Simulation summary

Within MACE-MPA-0 (machine-learned potential), a neutral Pd vacancy defect (v_{Pd}) (site 1 of 5) in BiSn₃Pd₁₂ [P4/mmm, No. 123] (32-atom supercell, referenced to the pure elements) is found to have a formation energy of 1.28 eV. Au₄Ca₃Ge₂ [C2/m, No. 12] was studied in OFR2 (remark: doubtful: it includes the strain energy of another functional's geometry), where its formation energy equals -0.70 eV per atom. Cs2NiCl5 [I4mm] was studied in HSE06, where its net magnetic moment equals 0.12 μB per atom. Within r²SCAN, Ni₆Pt₄Co₃Fe [Pm, No. 6] (remark: doubtful: it includes the strain energy of another functional's geometry) is found to have a formation energy of -0.01 eV per atom. a (100)-oriented Rh₂UGe₂ surface [P4/nmm, No. 129] (d_slab = 4.1 Å) was studied in HSE06 (remark: not the ground state), where its calculated band gap equals 0.00 eV. Experiment gives bulk Rh2UGe2 (phase not stated) a band gap of 0 eV (a metal, no gap). Within HISS, ordered Ba₀.₅Ca₀.₅TiO₃ [Pmm2, No. 25] is found to have a volume of 12.0 Å³ per atom. Within PBEsol, Cu replacing Zn (Cu_{Zn}) (next to 4 Te) in ordered Hg₀.₅Zn₀.₅Se₀.₅Te₀.₅ [P4̄m2, No. 115] (1/8 substitution) is found to have a substitution energy of 0.81 eV. Within PBEsol, a (100)-oriented Hf₄Se surface [I4̄2d, No. 122] (d_slab = 12.4 Å) is found to have a work function of 3.30 eV. Within r²SCAN, a neutral Mg vacancy defect (v_{Mg}) (next to 3 Au, 5 Ca and 4 Mg) in GaAu₂Mg₃Ca₂ [Cm, No. 8] (48-atom supercell, referenced to the pure elements) is found to have a formation energy of 1.36 eV. Within LDA, Ca replacing Zn (Ca_{Zn}) in chalcopyrite SnZnAs₂ (1/8 substitution) is found to have a substitution energy of -0.46 eV. a (110)-oriented ZnMn₂Zr₃ surface [P4/mmm, No. 123] (d_slab = 9.0 Å) was studied in PBEsol, where its mean distance to the nearest neighbour equals 2.655 Å, its distance between the film's outermost nuclei equals 6.883 Å and its shortest distance between two atoms equals 2.608 Å. A neutral O vacancy defect (v_{O}) (site 2 of 3) in MoCaSiO₅ [C2/c, No. 15] (calculated in a cell of 32 atoms) was studied in LDA (remark: doubtful: the moment doesn't fit the electron count, so bands are partly filled on this k-mesh), where its net spin moment of the cell equals 7.181 μB and its largest spin moment on one atom equals 1.469 μB. Cr substituting for Mn (next to 4 Co and 4 Mn) in inverse Heusler Mn2CoGa [F-43m] (1 in 16) was studied in PBEsol (remark: doubtful), where its substitution energy equals 0.32 eV. As substituting for Sn in Ba2SnBiO6 [Fm-3m] (1 in 4) was studied in r²SCAN (remark: doubtful), where its substitution energy equals 1.10 eV. Within r²SCAN, Ba4Mo2S5O3 [C2/m] is found to have a mean distance from O to its nearest neighbour of 2.055 Å and a mean distance from S to its nearest neighbour of 2.532 Å. Within GW (G0W0@r2SCAN), a (110)-oriented SnSe surface [I4/m, No. 87] (d_slab = 12.1 Å) is found to have a calculated band gap of 2.39 eV. As measured, bulk SnSe (B29, Pnma) has a band gap of 0.88 eV. Within r2SCAN+D3(BJ), Al₂Sr₃Si₂ [Immm, No. 71] is found to have a density of states within about 0.4 eV of the Fermi level of 0.286 states/eV per atom. Within PBEsol+U, MnSrF₆ [R3̄m, No. 166] (remark: without LO-TO splitting) is found to have a highest zone-center phonon frequency of 603 cm⁻¹. a (101̄0)-oriented rhombohedral BiBaO₃ surface (d_slab = 7.1 Å) was studied in r2SCAN+SOC (remark: doubtful: it includes the strain energy of another functional's geometry), where its surface energy equals 0.65 J/m². Within r2SCAN+rVV10, ordered ZrIn₀.₅Al₀.₅ [P4/mmm, No. 123] is found to have a density of states within about 0.2 eV of the Fermi level of 0.653 states/eV per atom and a mean Fermi velocity of 4.255 10⁵ m/s. In replacing Zn (In_{Zn}) in monoclinic MoZnO₄ (1/4 substitution) was studied in PBEsol+DMFT, where its largest lasting moment of a d shell in the paramagnet equals 0.473 μB and its largest instantaneous moment of a d shell equals 1.596 μB. ordered Ga₀.₄Al₀.₆P₀.₂As₀.₈ [Imm2, No. 44] was studied in HSE06, where its lattice constant a equals 5.630 Å, its lattice constant b equals 28.16 Å, its lattice constant c equals 3.981 Å, its density equals 4.101 g/cm³, its mean distance to the nearest neighbour equals 2.431 Å and its mean distance from As to its 4 nearest neighbours equals 2.449 Å. Within LDA, a (100)-oriented K2NiF4-type Ca₂SiO₄ surface (d_slab = 3.6 Å) is found to have an electron affinity of 1.20 eV. Within r²SCAN, InBaP [P4/nmm, No. 129] is found to have a calculated band gap of 0.00 eV.